Simulation summary

PBE predicts that a (010)-oriented surface of TiO2 (Pnma) (3.8 Å film) has a γ_surf of 0.30 J/m^2. In experiments on TiO2 (rutile, P42/mnm), the mean surface energy is 2.2 J/m² (anhydrous surface).
EAM (force field) gives the (110) surface of L10 NiFe (P4/mmm) (8.7 Å film) a γ_surf of 1.90 J/m^2.
PBEsol predicts that a (11-20)-oriented surface of ZnSiN2 (R3m) (4.6 Å film) has a γ_surf of 1.54 J/m^2.
PBE predicts that the (11-20) surface of Ta2CAl (R-3m) (6.2 Å film) (remark: doubtful: it includes the strain energy of another functional's geometry) has a γ_surf of 2.62 J/m^2.
PW91 gives a (100)-oriented surface of MgZnTe2 (Pmn21) (6.7 Å film) a γ_surf of 0.30 J/m^2.
BLYP predicts that a (001)-oriented surface of ε-FeSi (P213) (6.7 Å film) (remark: doubtful: it includes the strain energy of another functional's geometry) has a γ_surf of 1.60 J/m^2.
optB88-vdW gives a (11-20)-oriented surface of MoRuN2 (P63/mmc) (7.1 Å film) (remark: doubtful: it includes the strain energy of another functional's geometry) a γ_surf of 2.11 J/m^2.
PBE gives a (11-20)-oriented surface of Al3As2Sb (P3m1) (8.3 Å film) a γ_surf of 0.57 J/m^2.
MEAM (force field) predicts that a (110)-oriented surface of α-Fe (5.9 Å film) has a γ_surf of 2.35 J/m^2. When Fe (Im-3m) is measured, the mean surface energy is 2.1 J/m² (generally measured just below the melting point).
PBE gives a (110)-oriented surface of zinc-blende BeS (F-43m) (15.5 Å film) a γ_surf of 0.62 J/m^2.
PBEsol predicts that a (11-20)-oriented surface of NiAl7 (P-6m2) (4.2 Å film) has a γ_surf of 1.26 J/m^2.
PBE gives a (100)-oriented surface of SrAg2Si2 (I4/mmm) (8.8 Å film) a γ_surf of 0.92 J/m^2.